DFT results

r2SCAN with spin–orbit coupling gives orthorhombic MnMo2WB4 [Amm2] a magnetic anisotropy constant of 0.44 MJ/m³, a magnetic anisotropy energy of 0.22 meV per magnetic atom, a magnetic anisotropy field of 3.2 T, a magnetic hardness parameter of 2.17, a bound on the energy product of 23 kJ/m³ and a spin magnetisation of 0.34 T.
r2SCAN meta-GGA predicts that tetragonal NbTi3 [I4/mmm] has a magnetisation of 0.16 T and a spin polarisation at Fermi level of 32 %.
r2SCAN meta-GGA predicts that hexagonal Al3Cu2PdY3 [P-62m] has an electrons per atom (filled shells, Al 3p) of 2.4 and a band centre from the Fermi level (filled shells, Al 3p) of -2.41 eV.
r2SCAN meta-GGA predicts that CoPd2 [Immm] has a field gradient Vzz (Co) of -4.34 ×10²¹ V/m², a field gradient's asymmetry (Co) of 0.12, a quadrupole coupling size (Co) of 44.1 MHz, a highest NQR line (Co) of 9.43 MHz, a field gradient Vzz (Pd) of 1.80 ×10²¹ V/m² and a field gradient's asymmetry (Pd) of 0.18.
r2SCAN meta-GGA gives orthorhombic Al5ZnRh6 [Cmmm] a mean Bader charge (Rh) of -1.81 e, a mean Bader charge (Zn) of 0.46 e and a mean Bader charge (Al) of 2.08 e.
r2SCAN+rVV10 gives orthorhombic PtSr3Ba [Cmc21] a calculated band gap of 0.00 eV.
r2SCAN meta-GGA gives hexagonal InPd6Ca [P-6m2] a plasma frequency of 3.71 eV, a rms Fermi velocity of 3.54 ×10⁵ m/s, a resistivity times mean free path of 15.1 ×10⁻¹⁶ Ω m², a lowest plasma frequency of 3.53 eV, a highest plasma frequency of 4.04 eV and a resistivity times mean free path along best axis of 11.7 ×10⁻¹⁶ Ω m².
r2SCAN+rVV10 gives orthorhombic Ce2RbS4 [Pnma] a formation energy of -2.10 eV per atom.
r2SCAN meta-GGA predicts that monoclinic AgCu2Sc8 [C2/m] has a resistivity times mean free path along worst axis of 115 ×10⁻¹⁶ Ω m².
r2SCAN meta-GGA predicts that CaRuPdSi2 [I-4m2] has a permittivity at 633 nm (ε1) of -3.3 and a permittivity at 633 nm (ε2) of 17.
r2SCAN with spin–orbit coupling gives tetragonal SrB2C2 [I4/mcm] a valence spin splitting of 0.00 meV, a valence spin splitting coefficient α of 0.00 eV Å, a conduction spin splitting of 0.00 meV and a conduction spin splitting coefficient α of 0.00 eV Å.
r2SCAN+rVV10 gives monoclinic PdGeS3 [C2/m] a bulk modulus of 29 GPa.
r2SCAN meta-GGA predicts that YbMgNiH4 [P213] has a mean Bader basin volume (Yb) of 16.8 Å³, a mean Bader basin volume (Mg) of 5.7 Å³, a mean Bader basin volume (Ni) of 17.0 Å³ and a mean Bader basin volume (H) of 8.2 Å³.
r2SCAN meta-GGA predicts that Sr2Ni3PtGe4 [P-4m2] has an electrons per atom (filled shells, Ni 3d) of 8.9, a band centre from the Fermi level (filled shells, Ni 3d) of -1.88 eV, an electrons per atom (filled shells, Pt 5d) of 9.0, a band centre from the Fermi level (filled shells, Pt 5d) of -3.92 eV, an electrons per atom (filled shells, Ge 4s) of 1.6 and a band centre from the Fermi level (filled shells, Ge 4s) of -8.82 eV.
r2SCAN meta-GGA predicts that monoclinic Sn2BaO3 [C2/c] has a bulk over shear modulus of 2.37, a longitudinal sound speed of 3.49 km/s, a transverse sound speed of 1.81 km/s, a mean sound speed of 2.03 km/s, a Debye temperature of 219 K and a minimum lattice thermal conductivity of 0.52 W/(m K).
r2SCAN meta-GGA gives Rb2TlBiO4 [I-4] a field gradient Vzz (Tl) of 20.6 ×10²¹ V/m², a field gradient's asymmetry (Tl) of 0.00, a field gradient Vzz (Bi) of 7.09 ×10²¹ V/m², a field gradient's asymmetry (Bi) of 0.00, a quadrupole coupling size (Bi) of 72.3 MHz and a highest NQR line (Bi) of 12.1 MHz.